The etch step (*O)SiF(CH3)2 + HCl(g) → *OH + SiClF(CH3)2(g) (HCl breaking the last Si-O back bond) on SiO2(101) surface in the α-cristobalite phase with a silanol number of 4.9 OH/nm² (single silanols) (1.63 nm² cell) was studied in transition-state theory on r2SCAN+rVV10 (remark: this method missed its lab check on barriers), where its log10 reaction rate (s⁻¹ per free site, from gas, 1 Torr, 25 °C) equals -12.8, its log10 reaction rate (s⁻¹ per free site, from gas, 1 Torr, 250 °C) equals -6.2, its log10 reaction rate (s⁻¹ per free site, from gas, 1 Torr, 600 °C) equals -2.6, its log10 k (k in s⁻¹, reaction from the adsorbed state, 25 °C) equals -9.3, its log10 k (k in s⁻¹, reaction from the adsorbed state, 250 °C) equals -0.1 and its log10 k (k in s⁻¹, reaction from the adsorbed state, 600 °C) equals 4.7.